DFT results

## trigonal InGaSe<sub>2</sub> in P3m1
rev-vdW-DF2 results
lattice constant a: 3.918 Å
lattice constant c: 32.82 Å
density: 5.214 g/cm³
mean distance to the nearest neighbour: 2.575 Å
shortest distance from In to its first shell of neighbours: 2.632 Å
longest distance from In to its first shell of neighbours: 2.797 Å